Relaxed structures from a DFT study of an O vacancy holding one H in amorphous In-W oxide (In:W = 5:1)

They can include metastable forms and reference structures, such as a clean host or a free molecule. Learned potentials proposed many of the starting structures, and made any amorphous part.

A periodic cell (HIn50O104W10, charge +1), relaxed in r2SCAN:
165
Lattice="13.2757 0 0 0 13.2757 0 0 0 13.2757" pbc="T T T"
In 1.488 0.301 0.033
O 3.5 10.563 0.65
In 5.242 4.16 0.765
O 9.279 5.623 0.937
In 0.231 3.18 0.963
O 1.167 9.073 1.028
O 5.827 7.969 1.077
O 13.157 1.051 1.21
O 10.122 1.274 1.267
O 11.791 6.437 1.262
O 3.962 5.803 1.364
O 11.734 9.458 1.422
O 5.284 12.307 1.505
H 5.973 13.019 1.51
O 3.93 2.663 1.7
O 1.178 11.717 1.726
O 7.315 0.871 1.819
O 9.65 11.542 1.922
W 2.175 10.291 2.075
W 10.534 5.362 2.187
W 4.67 7.201 2.164
O 6.481 4.177 2.403
In 12.884 8.054 2.405
O 12.029 4.163 2.55
O 1.522 3.498 2.631
O 9.534 3.822 2.745
O 3.362 8.318 2.676
O 2.059 0.856 2.918
In 0.101 0.024 2.969
In 7.734 2.627 2.975
In 8.635 12.917 3.083
O 0.868 6.651 3.168
In 10.797 10.299 3.157
W 2.992 2.371 3.272
O 3.372 11.043 3.252
O 10.385 6.458 3.55
O 5.486 6.627 3.626
O 1.281 9.467 3.558
In 4.964 12.272 3.737
O 6.993 11.746 3.765
In 0.442 4.775 3.892
O 12.507 11.583 3.853
O 4.431 1.143 3.966
In 10.799 2.688 3.997
O 9.042 1.389 4.112
O 12.054 1.088 4.23
O 3.768 3.948 4.178
O 9.325 8.941 4.191
O 11.897 8.771 4.265
In 5.714 4.608 4.353
In 2.169 7.554 4.494
O 9.746 11.674 4.563
O 6.786 2.917 4.891
In 7.997 10.38 4.945
O 1.988 2.485 4.992
O 12.483 3.724 5.169
In 0.166 10.153 5.205
O 6.406 8.844 5.306
W 10.262 7.707 5.369
In 11.415 12.627 5.432
O 9.745 3.57 5.629
O 1.563 5.653 5.617
O 3.802 8.012 5.741
O 8.954 6.658 5.756
In 5.209 1.369 5.887
O 5.075 12.363 5.863
In 0.168 1.988 5.994
O 11.675 6.583 5.95
O 0.195 13.227 6.046
O 5.644 5.922 6.14
O 0.999 8.411 6.076
In 2.679 4.005 6.33
W 5.615 7.718 6.408
In 8.271 2.492 6.454
O 4.759 3.362 6.569
O 1.949 10.936 6.611
In 11.159 4.502 6.728
O 12.197 10.942 6.714
O 7.019 0.943 6.805
O 10.2 8.794 6.848
O 10.432 0.291 7.016
O 7.932 10.753 6.957
In 0.311 6.73 7.124
In 3.468 12.258 7.278
In 2.619 9.051 7.372
O 3.834 1.022 7.457
O 11.89 2.451 7.485
O 7.224 4.268 7.532
O 1.413 2.788 7.58
O 7.145 7.606 7.579
In 6.807 12.335 7.569
In 0.412 12.233 7.804
W 5.436 4.261 8.02
O 3.682 5.072 7.998
O 4.755 8.381 7.963
O 12.646 5.135 8.062
In 8.441 9.199 8.292
In 11.662 9.774 8.37
O 9.264 2.154 8.534
O 9.925 5.014 8.467
O 1.968 7.346 8.461
W 10.832 1.115 8.566
O 5.044 11.765 8.618
In 8.024 5.98 8.685
O 12.5 7.906 8.715
O 2.118 12.752 8.938
O 12.632 0.483 9.001
In 2.584 1.61 9.064
In 13.171 3.379 9.09
O 3.034 9.917 9.221
O 5.406 3.018 9.289
O 5.73 5.719 9.261
O 13.098 10.982 9.402
In 11.221 6.374 9.511
In 3.824 6.74 9.475
O 9.324 7.518 9.452
O 9.961 10.174 9.491
O 7.268 13.069 9.566
In 5.112 9.847 9.652
O 7.171 10.105 9.709
O 10.315 13.05 9.76
O 11.399 2.557 10.002
O 1.572 3.078 10.196
In 9.624 3.585 10.156
In 0.901 7.502 10.332
In 5.319 13.131 10.255
In 8.612 11.77 10.447
O 7.828 4.626 10.458
In 1.869 11.021 10.488
O 12.967 5.802 10.591
O 3.907 1.206 10.663
O 4.88 8.104 10.786
In 12.31 12.495 10.771
O 2.508 6.244 10.971
In 5.88 4.04 11.14
In 9.71 8.784 11.269
O 10.348 5.322 11.351
O 1.022 9.253 11.389
O 4.1 11.395 11.357
O 0.925 12.361 11.727
In 1.968 4.394 11.784
O 11.564 7.959 11.867
O 9.1 2.595 12.116
O 8.196 7.626 12.11
O 8.817 10.47 12.053
O 11.625 11.055 12.142
O 11.706 0.672 12.18
O 4.029 3.913 12.198
In 8.482 5.608 12.312
In 6.194 7.811 12.285
O 9.073 13.254 12.324
O 5.961 12.861 12.365
In 12.075 5.843 12.495
In 3.779 1.76 12.728
O 6.085 2.532 12.706
O 6.343 5.537 12.653
In 12.797 9.488 12.817
O 6.002 10.069 12.824
W 10.58 1.814 12.94
O 1.704 2.467 12.884
In 7.466 1.043 13.006
W 4.908 11.388 13.028
O 11.528 3.321 13.226
O 0.55 4.984 13.198
In 10.015 11.629 13.254

A periodic cell (HIn50O104W10, charge +1), relaxed in HSE06:
165
Lattice="13.2757 0 0 0 13.2757 0 0 0 13.2757" pbc="T T T"
In 1.515 0.308 0.012
O 3.505 10.565 0.661
In 5.243 4.128 0.767
In 0.255 3.182 0.941
O 9.321 5.575 0.926
O 1.183 9.088 1.046
O 5.783 7.961 1.053
O 13.205 1.043 1.197
O 10.108 1.267 1.22
O 11.799 6.434 1.255
O 3.969 5.778 1.352
O 11.761 9.448 1.449
O 5.285 12.31 1.515
H 5.968 13.02 1.517
O 3.917 2.652 1.72
O 7.323 0.868 1.824
O 1.21 11.709 1.779
O 9.661 11.546 1.911
W 2.183 10.282 2.098
W 10.56 5.352 2.192
W 4.66 7.174 2.151
O 6.478 4.132 2.396
In 12.885 8.038 2.418
O 12.044 4.178 2.547
O 1.532 3.511 2.615
O 3.354 8.264 2.693
O 9.556 3.832 2.783
In 0.096 0.033 2.96
O 2.043 0.879 2.97
In 7.754 2.621 2.984
In 8.632 12.902 3.076
O 0.848 6.651 3.214
In 10.806 10.309 3.152
O 3.415 11 3.25
W 2.992 2.378 3.278
O 10.405 6.466 3.529
O 5.511 6.597 3.578
O 1.3 9.471 3.581
In 4.968 12.263 3.75
O 6.997 11.742 3.776
In 0.458 4.752 3.901
O 12.516 11.59 3.859
O 4.412 1.14 3.988
In 10.789 2.679 4.032
O 9.056 1.375 4.073
O 12.057 1.087 4.223
O 3.788 3.927 4.184
O 9.336 8.96 4.178
In 5.724 4.598 4.337
O 11.896 8.775 4.269
In 2.164 7.55 4.518
O 9.76 11.679 4.556
O 6.802 2.933 4.896
In 8.01 10.379 4.94
O 1.955 2.549 4.98
O 12.47 3.724 5.165
In 0.154 10.14 5.205
O 6.395 8.827 5.311
W 10.265 7.716 5.354
In 11.423 12.63 5.429
O 1.558 5.65 5.634
O 9.753 3.527 5.677
O 8.951 6.681 5.695
O 3.802 8.005 5.755
In 5.192 1.377 5.896
O 5.067 12.372 5.867
In 0.171 1.994 5.992
O 11.652 6.586 5.963
O 5.644 5.938 6.115
O 1.002 8.413 6.088
O 0.178 13.241 6.068
In 2.676 4.012 6.344
W 5.613 7.717 6.412
In 8.235 2.525 6.498
O 4.755 3.37 6.593
O 1.961 10.934 6.635
In 11.165 4.496 6.737
O 12.209 10.937 6.713
O 7.002 0.952 6.804
O 10.177 8.792 6.827
O 7.898 10.755 6.942
O 10.47 0.288 7.032
In 0.298 6.739 7.13
In 3.462 12.263 7.279
O 3.811 1.02 7.441
In 2.618 9.054 7.384
O 11.906 2.447 7.485
O 7.212 4.284 7.541
O 1.423 2.779 7.573
O 7.141 7.606 7.577
In 6.78 12.339 7.554
In 0.405 12.24 7.811
W 5.432 4.284 8.028
O 3.688 5.089 7.993
O 4.75 8.382 7.963
O 12.65 5.133 8.066
In 8.426 9.207 8.278
In 11.654 9.786 8.364
O 9.279 2.158 8.534
O 9.92 5.038 8.465
O 1.958 7.36 8.47
W 10.837 1.115 8.573
O 5.03 11.754 8.613
In 8.017 5.993 8.703
O 12.478 7.921 8.693
O 2.108 12.755 8.931
O 12.624 0.485 9.018
In 2.588 1.6 9.061
In 13.179 3.36 9.064
O 5.73 5.746 9.234
O 3.028 9.903 9.246
O 5.405 3.063 9.302
O 13.081 10.996 9.401
In 11.214 6.393 9.496
In 3.82 6.745 9.475
O 9.313 7.527 9.453
O 9.949 10.172 9.465
In 5.109 9.832 9.645
O 7.245 13.029 9.554
O 7.16 10.089 9.699
O 10.307 13.06 9.748
O 11.402 2.575 9.977
In 9.636 3.604 10.144
O 1.577 3.086 10.17
In 0.915 7.515 10.336
In 5.313 13.082 10.273
In 8.613 11.768 10.423
O 7.833 4.636 10.459
In 1.85 11.01 10.485
O 3.939 1.203 10.629
O 12.938 5.883 10.594
O 4.886 8.095 10.788
In 12.321 12.503 10.784
O 2.505 6.231 10.953
In 5.912 4.011 11.161
O 10.348 5.333 11.348
In 9.679 8.774 11.258
O 0.984 9.257 11.394
O 4.118 11.383 11.375
O 0.943 12.375 11.708
In 1.983 4.383 11.77
O 11.518 7.993 11.903
O 8.845 10.48 12.022
O 9.117 2.6 12.084
O 8.175 7.616 12.109
O 11.69 0.69 12.152
O 4.048 3.894 12.196
O 11.652 11.107 12.198
In 8.493 5.611 12.32
In 6.182 7.784 12.284
O 9.04 13.245 12.303
O 5.945 12.86 12.381
In 12.068 5.873 12.489
In 3.778 1.748 12.689
O 6.1 2.516 12.709
O 6.359 5.511 12.657
In 12.769 9.493 12.831
W 10.578 1.827 12.917
O 1.713 2.476 12.858
O 6.003 10.081 12.86
In 7.457 1.017 13.024
W 4.904 11.381 13.049
O 0.534 4.968 13.147
O 11.542 3.3 13.237
In 9.996 11.651 13.242

A periodic cell (HIn50O104W10, charge +1), relaxed in r2SCAN:
165
Lattice="13.2757 0 0 0 13.2757 0 0 0 13.2757" pbc="T T T"
In 1.561 0.265 0.047
O 3.339 10.465 0.502
In 5.299 4.189 0.732
In 0.228 3.145 0.929
O 9.322 5.613 0.929
O 1.07 9.021 1.049
O 5.865 7.833 1.093
O 13.21 1.035 1.196
O 11.844 6.427 1.246
O 10.028 1.422 1.297
O 3.927 5.734 1.354
O 11.658 9.431 1.426
O 5.231 12.08 1.444
O 4.102 2.502 1.679
O 1.149 11.705 1.681
O 9.771 11.705 1.937
O 7.277 0.949 1.992
H 4.838 1.932 1.961
W 2.17 10.278 1.999
W 4.634 7.146 2.145
W 10.581 5.378 2.175
O 6.472 4.205 2.427
In 12.88 8.074 2.423
O 12.081 4.148 2.539
O 1.583 3.438 2.622
O 3.35 8.316 2.58
O 9.585 3.86 2.788
In 0.047 13.25 2.935
In 7.801 2.704 3.008
O 1.995 0.804 3.079
In 10.779 10.313 3.149
O 3.374 11.045 3.145
In 8.632 12.955 3.142
O 0.887 6.654 3.169
W 2.882 2.334 3.47
O 10.439 6.488 3.524
O 1.307 9.459 3.553
In 5.016 12.272 3.611
O 5.367 6.607 3.662
O 7.023 11.713 3.742
O 4.434 1.176 3.892
In 0.455 4.796 3.878
O 12.499 11.563 3.867
In 10.846 2.692 4.006
O 3.761 3.917 4.144
O 12.064 1.066 4.245
O 9.067 1.424 4.204
O 9.336 8.946 4.187
O 11.903 8.779 4.279
In 5.691 4.604 4.385
In 2.187 7.588 4.476
O 9.739 11.673 4.589
O 6.783 2.916 4.894
In 7.995 10.363 4.955
O 2.029 2.435 5.112
O 12.548 3.703 5.167
In 0.19 10.148 5.201
O 6.397 8.844 5.286
W 10.288 7.723 5.369
In 11.421 12.601 5.458
O 9.785 3.596 5.624
O 1.584 5.631 5.612
O 8.982 6.657 5.723
O 3.8 8.026 5.74
O 5.05 12.419 5.749
In 5.231 1.389 5.854
O 11.696 6.579 5.942
In 0.117 1.964 6.071
O 1.011 8.403 6.075
O 0.202 13.217 6.083
O 5.638 5.926 6.158
In 8.337 2.432 6.392
W 5.62 7.728 6.41
In 2.659 4.054 6.474
O 4.743 3.402 6.551
O 1.955 10.924 6.602
In 11.184 4.514 6.739
O 12.215 10.925 6.722
O 7.034 0.929 6.775
O 10.206 8.791 6.855
O 10.453 0.281 7.041
O 7.919 10.746 6.964
In 0.315 6.74 7.125
In 3.464 12.284 7.189
O 3.804 1.05 7.385
In 2.627 9.042 7.379
O 11.878 2.475 7.521
O 7.269 4.261 7.473
O 7.176 7.62 7.544
O 1.387 2.788 7.615
In 6.8 12.337 7.563
In 0.43 12.2 7.833
W 5.506 4.269 8.003
O 4.776 8.387 7.96
O 3.699 5.039 8.073
O 12.677 5.136 8.059
In 8.425 9.212 8.32
In 11.658 9.783 8.392
O 9.275 2.159 8.52
O 9.958 5.041 8.468
O 1.983 7.313 8.451
O 5.014 11.719 8.529
W 10.826 1.098 8.603
In 8.054 5.995 8.649
O 12.512 7.918 8.718
O 2.155 12.739 8.921
O 12.623 0.464 9.013
In 2.581 1.59 9.054
In 13.161 3.405 9.144
O 5.781 5.748 9.169
O 5.51 3.02 9.265
O 2.999 9.841 9.254
O 13.096 10.979 9.428
In 11.228 6.413 9.537
In 3.846 6.721 9.484
O 9.32 7.536 9.467
O 9.946 10.192 9.502
O 7.215 13.041 9.552
In 5.073 9.849 9.699
O 7.146 10.093 9.749
O 10.277 13.062 9.798
O 11.404 2.532 10.035
In 9.638 3.596 10.132
O 1.572 3.051 10.223
In 0.932 7.51 10.328
In 5.249 13.006 10.258
O 7.848 4.652 10.421
In 1.922 11.011 10.547
In 8.556 11.78 10.468
O 3.96 1.235 10.599
O 12.992 5.797 10.579
O 4.917 8.057 10.781
In 12.319 12.495 10.799
O 2.525 6.244 10.985
In 5.971 3.94 11.146
O 10.378 5.322 11.336
In 9.713 8.827 11.293
O 4.104 11.352 11.314
O 1.014 9.247 11.408
O 0.94 12.402 11.709
In 2.014 4.387 11.788
O 11.554 7.936 11.845
O 9.101 2.679 12.074
O 8.231 7.636 12.145
O 8.83 10.523 12.088
O 11.622 11.02 12.128
O 4.087 3.903 12.169
O 11.58 0.579 12.262
In 8.522 5.612 12.293
In 6.23 7.829 12.29
O 5.912 12.806 12.32
O 8.99 0.046 12.403
In 12.106 5.818 12.482
In 3.812 1.746 12.649
O 6.398 5.492 12.627
O 6.086 2.474 12.756
In 12.77 9.45 12.829
W 10.497 1.837 12.935
O 1.782 2.472 12.924
O 5.994 9.989 12.903
W 4.913 11.333 13.118
In 7.311 0.872 13.205
O 11.551 3.291 13.183
O 0.574 4.953 13.194
In 10.06 11.714 13.246

A periodic cell (HIn50O104W10, charge +1), relaxed in HSE06:
165
Lattice="13.2757 0 0 0 13.2757 0 0 0 13.2757" pbc="T T T"
In 1.601 0.263 0.036
O 3.353 10.45 0.518
In 5.295 4.162 0.734
In 0.246 3.138 0.895
O 9.355 5.584 0.929
O 5.825 7.831 1.067
O 1.072 9.044 1.068
O 0.001 1.025 1.194
O 11.853 6.419 1.236
O 3.936 5.716 1.347
O 10.102 1.481 1.357
O 11.674 9.42 1.447
O 5.242 12.07 1.438
O 4.085 2.49 1.686
O 1.195 11.701 1.726
O 9.739 11.685 1.92
O 7.305 0.956 2.009
H 4.808 1.914 1.975
W 2.185 10.271 2.018
W 4.625 7.129 2.131
W 10.602 5.374 2.18
O 6.475 4.173 2.412
In 12.886 8.067 2.423
O 12.086 4.162 2.54
O 1.585 3.435 2.616
O 3.339 8.274 2.59
O 9.593 3.89 2.839
In 0.052 13.261 2.936
In 7.818 2.708 3.019
O 1.985 0.821 3.14
In 10.786 10.325 3.135
O 3.415 11.009 3.146
In 8.641 12.953 3.143
O 0.866 6.656 3.208
W 2.877 2.348 3.475
O 10.47 6.508 3.5
O 5.395 6.593 3.619
O 1.331 9.465 3.575
In 5.022 12.263 3.624
O 7.028 11.724 3.76
O 4.422 1.167 3.903
In 0.455 4.784 3.881
O 12.508 11.572 3.867
In 10.836 2.683 4.026
O 3.793 3.893 4.115
O 12.065 1.066 4.242
O 9.065 1.422 4.202
O 9.351 8.97 4.166
O 11.907 8.784 4.277
In 5.702 4.605 4.36
In 2.175 7.588 4.496
O 9.756 11.685 4.578
O 6.787 2.937 4.895
In 8.011 10.362 4.938
O 2.024 2.49 5.108
O 12.542 3.698 5.164
In 0.183 10.14 5.198
W 10.297 7.728 5.344
O 6.386 8.828 5.297
In 11.431 12.603 5.458
O 1.573 5.622 5.625
O 8.98 6.685 5.645
O 9.799 3.559 5.667
O 3.795 8.014 5.747
O 5.048 12.419 5.763
In 5.204 1.403 5.856
O 11.674 6.576 5.956
In 0.121 1.965 6.06
O 5.628 5.932 6.13
O 1.008 8.402 6.087
O 0.186 13.226 6.108
In 8.308 2.443 6.397
W 5.613 7.72 6.409
In 2.638 4.065 6.508
O 4.719 3.409 6.57
O 1.962 10.92 6.623
O 12.227 10.919 6.72
O 7.007 0.943 6.769
In 11.193 4.5 6.758
O 10.188 8.784 6.826
O 7.889 10.745 6.94
O 10.487 0.265 7.066
In 0.297 6.745 7.134
In 3.453 12.281 7.197
O 3.79 1.037 7.377
In 2.621 9.042 7.387
O 11.892 2.456 7.514
O 7.25 4.266 7.476
O 7.168 7.592 7.532
In 6.746 12.332 7.505
O 1.394 2.762 7.608
In 0.413 12.214 7.85
W 5.497 4.285 8.002
O 4.771 8.383 7.953
O 3.699 5.061 8.067
O 12.691 5.122 8.067
In 8.416 9.184 8.265
In 11.663 9.791 8.383
O 9.289 2.159 8.531
O 9.958 5.053 8.477
O 1.967 7.328 8.463
O 4.999 11.707 8.53
W 10.821 1.098 8.615
In 8.046 5.986 8.672
O 12.485 7.925 8.698
O 2.14 12.744 8.915
O 12.611 0.468 9.049
In 2.595 1.576 9.055
In 13.17 3.365 9.113
O 5.773 5.762 9.146
O 5.498 3.059 9.272
O 2.994 9.836 9.267
O 9.931 10.168 9.449
O 13.07 10.998 9.435
In 11.215 6.43 9.535
In 3.838 6.721 9.481
O 9.3 7.535 9.463
O 7.203 12.985 9.51
In 5.07 9.832 9.684
O 7.143 10.043 9.706
O 10.259 13.069 9.799
O 11.408 2.549 10.003
In 9.654 3.607 10.149
O 1.588 3.066 10.189
In 0.941 7.522 10.338
In 8.565 11.709 10.329
In 5.263 12.969 10.267
O 7.849 4.649 10.425
In 1.909 10.998 10.548
O 3.992 1.215 10.574
O 12.962 5.879 10.592
O 4.918 8.049 10.775
In 12.335 12.524 10.834
O 2.521 6.234 10.968
In 5.993 3.916 11.162
O 10.372 5.346 11.337
In 9.667 8.814 11.28
O 4.122 11.334 11.325
O 0.976 9.252 11.412
O 0.965 12.408 11.7
In 2.028 4.378 11.773
O 11.498 7.981 11.87
O 8.855 10.576 12.013
O 9.133 2.748 12.107
O 8.206 7.623 12.144
O 4.101 3.893 12.162
O 11.651 11.091 12.197
O 11.579 0.63 12.264
In 8.527 5.603 12.311
In 6.213 7.806 12.285
O 5.92 12.784 12.323
O 9.029 0.163 12.52
In 12.099 5.822 12.483
In 3.81 1.741 12.616
O 6.411 5.461 12.634
O 6.077 2.451 12.755
In 12.736 9.461 12.837
O 1.789 2.476 12.888
O 5.994 9.986 12.918
W 10.488 1.852 12.972
W 4.913 11.316 13.129
In 7.27 0.848 13.239
O 11.57 3.292 13.184
O 0.573 4.94 13.154
In 10.027 11.753 13.227

A periodic cell (HIn50O104W10, charge +1), relaxed in r2SCAN:
165
Lattice="13.2757 0 0 0 13.2757 0 0 0 13.2757" pbc="T T T"
O 6.076 10.336 0.044
In 0.39 13.083 0.174
O 3.322 10.457 0.5
H 12.889 11.427 0.485
O 5.885 7.862 0.671
In 5.302 4.028 0.825
O 9.504 5.439 0.875
In 0.267 2.892 0.984
O 4.744 12.664 1.147
O 9.722 1.434 1.192
O 1.086 9.104 1.227
O 4.067 5.724 1.261
O 11.986 6.254 1.252
O 11.586 9.223 1.395
O 3.879 2.538 1.528
O 12.88 0.989 1.741
O 9.789 11.583 1.844
W 4.821 7.195 1.894
O 7.186 0.792 2.038
O 1.406 11.771 2.062
W 10.661 5.243 2.217
W 2.337 10.265 2.164
O 6.613 4.045 2.399
In 12.884 7.926 2.385
O 1.622 3.505 2.511
O 3.493 8.273 2.501
O 12.112 3.997 2.553
O 9.62 3.832 2.917
In 8.627 12.829 3.019
In 7.863 2.552 3.059
In 10.82 10.225 3.08
O 3.736 10.961 3.121
O 2.183 0.916 3.214
W 3.101 2.489 3.221
O 0.914 6.586 3.223
O 5.73 6.645 3.329
In 0.35 13.273 3.437
O 10.551 6.45 3.509
In 5.077 12.517 3.496
O 6.975 11.648 3.637
O 1.575 9.494 3.728
O 4.6 1.323 3.896
O 3.982 3.974 3.939
O 12.488 11.56 3.936
In 0.608 4.662 3.953
O 9.231 1.257 4.053
In 10.926 2.599 4.091
O 9.352 8.878 4.135
O 11.965 8.755 4.237
In 5.899 4.712 4.269
In 2.243 7.545 4.472
O 9.652 11.537 4.489
O 12.147 0.996 4.66
O 6.894 3.006 4.947
In 7.932 10.274 4.876
O 1.992 2.852 4.986
O 12.545 3.705 5.212
O 6.394 8.793 5.224
In 0.188 10.104 5.191
W 10.303 7.671 5.321
In 11.181 12.53 5.408
O 9.828 3.475 5.698
O 1.638 5.687 5.68
O 8.995 6.62 5.7
O 3.832 8.008 5.741
O 5.039 12.533 5.714
In 5.238 1.516 5.878
O 1.02 0.034 6.024
O 5.671 5.972 6.046
O 11.701 6.575 5.984
In 0.305 1.983 6.09
O 0.993 8.381 6.088
W 5.634 7.734 6.4
In 8.267 2.584 6.583
O 4.754 3.501 6.587
In 2.674 4.101 6.55
O 1.961 10.865 6.604
O 12.186 11.054 6.647
O 7.043 0.974 6.743
In 11.21 4.504 6.741
O 10.218 8.809 6.778
O 7.792 10.693 6.91
O 10.379 0.238 7.049
In 3.332 12.434 7.013
In 0.344 6.722 7.157
In 2.609 9.023 7.382
In 6.667 12.345 7.387
O 3.913 1.105 7.529
O 11.943 2.4 7.531
O 7.228 4.317 7.567
O 7.183 7.64 7.553
O 1.438 2.819 7.735
In 0.44 12.214 7.716
O 4.761 8.399 7.968
W 5.452 4.326 8.105
O 12.684 5.109 8.101
O 3.699 5.118 8.169
In 8.401 9.241 8.328
In 11.615 9.757 8.252
W 10.848 1.116 8.548
O 9.295 2.188 8.54
O 9.98 5.044 8.474
O 1.976 7.314 8.492
O 4.905 11.734 8.451
In 8.082 6.034 8.719
O 12.496 7.917 8.73
O 12.583 0.345 8.916
O 2.139 12.73 8.886
In 2.552 1.557 9.132
In 13.191 3.416 9.235
O 5.798 5.836 9.189
O 2.928 9.75 9.312
O 13.086 10.894 9.27
O 5.43 3.055 9.358
O 9.399 7.585 9.439
O 9.926 10.266 9.406
O 7.166 12.99 9.391
In 11.292 6.372 9.565
In 3.958 6.937 9.598
In 5 9.928 9.592
O 10.257 13.109 9.827
O 7.104 10.028 9.88
O 11.449 2.494 10.05
In 5.225 13.069 10.137
In 9.689 3.616 10.151
In 0.9 7.673 10.332
O 1.571 3.012 10.395
O 7.882 4.675 10.431
In 1.874 11.078 10.472
In 8.48 11.827 10.457
O 13.169 5.761 10.599
In 12.138 12.287 10.629
O 3.83 1.117 10.737
O 5.133 8.275 10.854
O 2.595 6.541 11.073
In 6.015 3.828 11.244
In 10.007 8.886 11.254
O 3.994 11.401 11.335
O 10.449 5.31 11.351
O 1.019 9.378 11.459
O 0.757 12.456 11.508
In 2.035 4.661 11.618
O 11.8 7.87 11.83
O 11.335 10.674 11.836
O 9.117 2.521 11.923
In 6.795 8.811 11.999
O 8.643 10.383 12.026
O 3.957 3.904 12.149
O 8.473 7.687 12.135
O 5.945 12.726 12.111
In 8.505 5.663 12.327
O 8.854 13.187 12.362
O 11.496 0.179 12.466
In 12.203 5.768 12.489
In 3.559 1.867 12.66
O 5.863 2.271 12.746
O 6.572 5.07 12.783
W 10.397 1.644 12.878
In 12.848 9.578 12.937
O 11.604 2.93 13.129
O 0.597 4.593 13.085
W 4.759 11.462 13.086
In 9.996 11.583 13.148
O 1.63 1.51 13.243
In 7.148 0.729 13.251

A periodic cell (HIn50O104W10, charge +1), relaxed in HSE06:
165
Lattice="13.2757 0 0 0 13.2757 0 0 0 13.2757" pbc="T T T"
H 13.123 11.476 0.413
O 3.362 10.43 0.55
O 5.856 7.844 0.672
In 5.294 4.028 0.801
In 0.31 2.941 0.932
O 9.541 5.479 0.856
O 9.88 1.409 1.188
O 11.987 6.314 1.248
O 1.111 9.087 1.229
O 4.061 5.702 1.262
O 4.864 12.497 1.319
O 11.644 9.308 1.444
O 12.91 1.019 1.543
O 3.882 2.504 1.549
W 4.802 7.173 1.89
O 9.782 11.616 1.885
O 7.306 0.854 1.986
O 1.451 11.716 2.122
W 10.676 5.284 2.208
W 2.351 10.219 2.197
O 6.548 4.063 2.405
In 12.903 7.95 2.403
O 1.624 3.502 2.497
O 12.102 4.059 2.521
O 3.479 8.235 2.49
O 9.594 3.884 2.882
In 7.819 2.605 3.049
In 10.835 10.276 3.123
In 8.678 12.892 3.087
In 0.233 0.001 3.229
O 2.08 0.926 3.208
W 3.075 2.436 3.204
O 3.738 10.861 3.197
O 0.896 6.578 3.266
O 5.699 6.639 3.327
O 10.557 6.476 3.501
In 5.08 12.397 3.598
O 1.553 9.428 3.735
O 7.042 11.704 3.722
O 4.505 1.216 3.932
In 0.603 4.642 3.949
O 12.528 11.539 3.891
O 3.942 3.887 3.981
O 9.123 1.358 4.112
In 10.832 2.669 4.087
O 9.38 8.95 4.168
In 5.832 4.706 4.27
O 11.961 8.741 4.252
O 12.07 1.075 4.382
In 2.23 7.512 4.514
O 9.761 11.64 4.552
O 6.824 3.002 4.941
O 1.904 2.838 4.965
In 8.03 10.357 4.952
O 12.487 3.741 5.189
In 0.187 10.078 5.177
W 10.311 7.692 5.325
O 6.43 8.837 5.286
In 11.417 12.583 5.446
O 8.994 6.652 5.628
O 9.783 3.537 5.718
O 1.625 5.662 5.712
O 3.843 8.021 5.736
O 5.114 12.475 5.79
In 5.213 1.49 5.871
In 0.199 1.989 6.007
O 5.666 5.996 6.015
O 11.681 6.592 6.021
O 0.328 13.224 6.022
O 1.01 8.38 6.117
W 5.645 7.746 6.396
In 8.24 2.588 6.543
In 2.638 4.042 6.539
O 4.719 3.475 6.611
O 2.003 10.92 6.591
O 12.212 10.923 6.654
O 6.989 1.028 6.833
In 11.202 4.516 6.755
O 10.178 8.782 6.802
O 10.417 0.247 7.018
O 7.831 10.716 6.983
In 3.468 12.32 7.141
In 0.348 6.718 7.182
O 3.806 1.076 7.414
In 2.618 9.041 7.367
O 11.908 2.411 7.506
In 6.745 12.382 7.461
O 7.194 4.323 7.563
O 7.166 7.613 7.576
O 1.399 2.732 7.673
In 0.441 12.159 7.759
O 4.759 8.398 7.957
W 5.43 4.312 8.103
O 3.681 5.103 8.143
O 12.697 5.09 8.115
In 11.605 9.717 8.255
In 8.402 9.202 8.358
W 10.832 1.093 8.531
O 9.296 2.166 8.534
O 9.978 5.03 8.484
O 1.981 7.366 8.507
O 4.992 11.74 8.533
In 8.081 6.008 8.722
O 12.486 7.895 8.737
O 12.555 0.35 8.919
O 2.146 12.723 8.853
In 2.553 1.534 9.087
In 13.174 3.327 9.156
O 5.761 5.801 9.208
O 2.966 9.852 9.253
O 13.056 10.869 9.284
O 5.42 3.06 9.358
O 9.387 7.55 9.448
O 9.938 10.212 9.441
O 7.184 12.952 9.491
In 11.286 6.351 9.558
In 3.932 6.902 9.567
In 5.024 9.883 9.587
O 10.238 13.068 9.778
O 7.107 9.96 9.918
O 11.437 2.481 10.023
In 9.691 3.596 10.156
O 1.577 3.038 10.309
In 0.897 7.685 10.342
In 5.254 13.014 10.253
O 7.891 4.664 10.428
In 1.907 11.069 10.499
In 8.545 11.792 10.471
O 13.136 5.85 10.624
In 12.12 12.268 10.607
O 3.851 1.114 10.674
O 5.087 8.237 10.837
O 2.58 6.521 11.041
In 6.016 3.872 11.224
O 10.452 5.313 11.349
In 10.001 8.879 11.287
O 4.008 11.415 11.413
O 0.785 12.525 11.367
O 1.022 9.389 11.455
In 2.015 4.653 11.573
O 11.774 7.928 11.899
O 11.35 10.732 11.902
O 9.145 2.515 11.954
In 6.748 8.731 11.977
O 8.678 10.381 12.036
O 3.958 3.929 12.118
O 8.448 7.674 12.12
In 8.522 5.657 12.326
O 5.872 12.807 12.252
O 11.557 0.234 12.373
O 8.887 13.181 12.368
In 12.191 5.821 12.497
In 3.611 1.899 12.579
O 5.872 2.302 12.72
O 6.591 5.066 12.781
W 10.474 1.661 12.864
O 0.602 4.634 13.049
In 12.861 9.602 12.958
O 11.646 2.969 13.079
In 7.216 0.794 13.229
O 1.697 1.576 13.16
W 4.798 11.431 13.171
In 9.963 11.572 13.197
O 6.111 10.298 13.258
In 0.441 13.169 13.269
